Computed values

## splitting of surface-bound O3 into surface-bound O2 and O on the iridium (111) surface already carrying 1.2 ethylcyclopentadienyl ligands per square nanometer, lateral cell area: 1.61 nm²
harmonic transition-state theory on rev-vdW-DF2 results
remark: this method missed its lab check on clean surfaces' barriers; an adsorbed state may be short-lived; it may split as it lands; no saddle, as the path falls straight to the products
base-10 logarithm of the forward reaction rate constant in s⁻¹ at 200 °C: 11.9
base-10 logarithm of the forward reaction rate constant in s⁻¹ at 300 °C: 12.0
base-10 logarithm of the forward reaction rate constant in s⁻¹ at 400 °C: 12.1

## the reaction MoOCl3* → MoCl3* + O* on Mo(110) precovered with 10.7 CO per nm², 1.12 nm² cell
harmonic transition-state theory on optB88-vdW//rev-vdW-DF2 results
remark: the same calculation in rev-vdW-DF2 missed its lab check on clean surfaces' barriers; an adsorbed state may be short-lived; it may split as it lands; the saddle has no imaginary mode on a rigid slab; an earlier saddle may be higher; may be too fast, as any rise to the separated fragments isn't counted
base-10 logarithm of the forward reaction rate constant in s⁻¹ at 200 °C: 11.3
base-10 logarithm of the forward reaction rate constant in s⁻¹ at 300 °C: 11.5
base-10 logarithm of the forward reaction rate constant in s⁻¹ at 400 °C: 11.6

## the reaction Ru(C2H5)Cp(CO)2* → Ru(C2H5)Cp(CO)* + CO* on Ru(0001) precovered with 7.5 NH per nm², 1.59 nm² cell
harmonic transition-state theory on RPBE//rev-vdW-DF2 results
remark: the layer has a lower arrangement that the search missed; may be too fast, as any rise to the separated fragments isn't counted; the reactant is unbound in this method, so this means little
base-10 logarithm of the forward reaction rate constant in s⁻¹ at 200 °C: 9.4
base-10 logarithm of the forward reaction rate constant in s⁻¹ at 300 °C: 10.0
base-10 logarithm of the forward reaction rate constant in s⁻¹ at 400 °C: 10.4

## surface reaction SiH3Cl* → SiH3* + Cl* on silicon-terminated Mo3Si(110) precovered with 3.7 PF3/nm², lateral cell area: 1.35 nm²
harmonic transition-state theory on RPBE//rev-vdW-DF2 results
remark: the layer rearranges into a higher form than its reference, and a lower one may exist; the reactant is unbound in this method, so this means little
base-10 logarithm of the forward reaction rate constant in s⁻¹ at 200 °C: 7.0
base-10 logarithm of the forward reaction rate constant in s⁻¹ at 300 °C: 8.0
base-10 logarithm of the forward reaction rate constant in s⁻¹ at 400 °C: 8.7

## reaction Si2H6* → SiH3SiH2* + H* on Si-terminated C54-TiSi2(111) precovered with 3.9 (Cp) per nm², lateral cell area: 1.82 nm²
harmonic transition-state theory on r2SCAN+rVV10//rev-vdW-DF2 results
remark: the same calculation in rev-vdW-DF2 missed its lab check on clean surfaces' barriers; the layer has a lower arrangement that the search missed; the saddle has no imaginary mode on a rigid slab; getting through the layer probably has a higher barrier
base-10 logarithm of the forward reaction rate constant in s⁻¹ at 200 °C: 3.4
base-10 logarithm of the forward reaction rate constant in s⁻¹ at 300 °C: 4.6
base-10 logarithm of the forward reaction rate constant in s⁻¹ at 400 °C: 5.4
log10 of the reactive sticking coefficient at 300 °C, neglecting site blocking by the layer: -8.0

## reaction Rh(CH2CHCHCH2)(Cp)* → Rh(CH2CHCCH2)(Cp)* + H* on Rh(211) precovered with 7.3 CO per nm², lateral cell area: 1.78 nm²
harmonic transition-state theory on r2SCAN+rVV10//rev-vdW-DF2 results
remark: the same calculation in rev-vdW-DF2 missed its lab check on clean surfaces' barriers; the slab's lower magnetic state isn't used; may be too fast, as any rise to the separated fragments isn't counted
base-10 logarithm of the forward reaction rate constant in s⁻¹ at 200 °C: 5.1
base-10 logarithm of the forward reaction rate constant in s⁻¹ at 300 °C: 6.5
base-10 logarithm of the forward reaction rate constant in s⁻¹ at 400 °C: 7.5
log10 of the reactive sticking coefficient at 300 °C, neglecting site blocking by the layer: 0.0

## reaction ZrCp2Cl2* + AlI3* → ZrCp2Cl* + AlClI3* on Al-terminated D023-ZrAl3(110)
harmonic transition-state theory on rev-vdW-DF2 results
remark: this method missed its lab check on barriers; a lower minimum lies just before the saddle; only an estimate, as no saddle converged; further bonds break past the saddle
base-10 logarithm of the per-site forward rate constant in s⁻¹ at 200 °C and unit coverages: 6.9
base-10 logarithm of the per-site forward rate constant in s⁻¹ at 300 °C and unit coverages: 8.1
base-10 logarithm of the per-site forward rate constant in s⁻¹ at 400 °C and unit coverages: 8.9

## the reaction SiF2N(CH3)2* → N(CH3)2* + SiF2* on Mo/Si-terminated tetragonal MoSi2(110)
harmonic transition-state theory on rev-vdW-DF2 results
remark: this method missed its lab check on barriers
base-10 logarithm of the forward reaction rate constant in s⁻¹ at 200 °C: 3.5
base-10 logarithm of the forward reaction rate constant in s⁻¹ at 300 °C: 5.2
base-10 logarithm of the forward reaction rate constant in s⁻¹ at 400 °C: 6.4
log10 of the site-normalized backward rate constant in s⁻¹ at unit coverages, 300 °C: 8.1

## the reaction Cu(hfac)(vtms)* → Cu(hfac)* + vtms* on Al-terminated θ-CuAl2(001) precovered with 5.5 C2H5 per nm², 1.83 nm² cell, hfac: hexafluoroacetylacetonate, vtms: vinyltrimethylsilane, SiC5H12
harmonic transition-state theory on RPBE//rev-vdW-DF2 results
remark: the surface itself rearranges; it may split as it lands; no saddle was found on the path; may be too fast, as any rise to the separated fragments isn't counted; the reactant is unbound in this method, so this means little
base-10 logarithm of the forward reaction rate constant in s⁻¹ at 200 °C: -0.1
base-10 logarithm of the forward reaction rate constant in s⁻¹ at 300 °C: 2.5
base-10 logarithm of the forward reaction rate constant in s⁻¹ at 400 °C: 4.4

## the reaction Co(CO)3(NO)* → Co(CO)3* + NO* on Co/Si-terminated CoSi(100) precovered with 13.7 Si per nm², 1.17 nm² cell
harmonic transition-state theory on rev-vdW-DF2 results
remark: this method missed its lab check on clean surfaces' barriers; an adsorbed state may be short-lived; the surface itself rearranges; may be too fast, as any rise to the separated fragments isn't counted
base-10 logarithm of the forward reaction rate constant in s⁻¹ at 200 °C: 8.9
base-10 logarithm of the forward reaction rate constant in s⁻¹ at 300 °C: 9.6
base-10 logarithm of the forward reaction rate constant in s⁻¹ at 400 °C: 10.1

## the reaction SiBr3Cl* → SiBr2Cl* + Br* on Sc/Si-terminated ScSi(010) (axes c < a < b)
harmonic transition-state theory on r2SCAN+rVV10//rev-vdW-DF2 results
remark: the same calculation in rev-vdW-DF2 missed its lab check on barriers; it probably has a faster way to split; the saddle is mainly another motion than the bond's breaking
base-10 logarithm of the forward reaction rate constant in s⁻¹ at 200 °C: 12.2
base-10 logarithm of the forward reaction rate constant in s⁻¹ at 300 °C: 12.2
base-10 logarithm of the forward reaction rate constant in s⁻¹ at 400 °C: 12.2
log10 of the site-normalized backward rate constant in s⁻¹ at unit coverages, 300 °C: -1.4
common logarithm of the reaction probability per molecule striking the surface from the gas at 300 °C: 0.0